| compound | symmetry | functional | result |
|---|---|---|---|
| Rb₂Pa₂PuSe₆ | C2/m | r2SCAN+rVV10 | average Rb Bader charge 0.81 e; average Pa Bader charge 2.06 e; average Pu Bader charge 1.59 e; average Se Bader charge -1.22 e |
| Zr₆CuSb₂ | P6̄2m | DFT-r2SCAN | number of 5p electrons per antimony atom in filled states 3.6; Sb 5p-band center vs. EF (occupied states) -3.54 eV |
| Zr₄PtCu | Cmmm | DFT-r2SCAN | absorptive part of the interband relative permittivity at 0.5 eV 80; absorptive part of the interband relative permittivity at 0.75 eV 58; absorptive part of the interband relative permittivity at 1 eV 44; absorptive part of the interband relative permittivity at 1.25 eV 35; absorptive part of the interband relative permittivity at 1.5 eV 29; absorptive part of the interband relative permittivity at 2 eV 28 |
| NaAgPb₂I₆ | R3 | r2SCAN+rVV10 | number of 4d electrons per silver atom in filled states 10; barycentre of the filled part of the Ag 4d band referenced to the valence band edge Ev -2.53 eV; number of 6s electrons per lead atom in filled states 2.0; barycentre of the filled part of the Pb 6s band referenced to the valence band edge Ev -7.12 eV; number of 6p electrons per lead atom in filled states 1.6; number of 5p electrons per iodine atom in filled states 5.4 |
| Sr₂CoIr | R3m | r2SCAN+rVV10 | number of 3d electrons per cobalt atom in filled states 7.8; Co 3d-band center vs. EF (occupied states) -2.43 eV; number of 5d electrons per iridium atom in filled states 8.4; Ir 5d-band center vs. EF (occupied states) -2.68 eV |
| Bi₇O₅F₁₁ | C2 | DFT-r2SCAN | hole effective mass perpendicular to the ab plane 3.2 m₀; mh* (∥ a) 24 m₀ |
| HfGeTe | P4/nmm | r2SCAN+rVV10 | electric field gradient Vzz at Hf 4.44 ×10²¹ V/m²; (Vxx − Vyy)/Vzz at the Hf site 0.00; unsigned quadrupole coupling constant (QCC) of Hf 362 MHz; highest Hf NQR frequency 77.5 MHz; electric field gradient Vzz at Ge -16.5 ×10²¹ V/m²; (Vxx − Vyy)/Vzz at the Ge site 0.00 |
| C₁₂H₁₂ClCuN₄O₄S₄ | P1̄ | DFT-HSE06 | computed energy band gap 3.20 eV |